Compound; Space group; Theory; C adsorption energy (RPBE) [eV]; O adsorption energy (RPBE) [eV]; RPBE adsorption energy difference E_ads(C) − E_ads(O) [eV]
MnCoNiGe(110) slab; F-43m, No. 216; RPBE; 1.83; -0.23; 2.05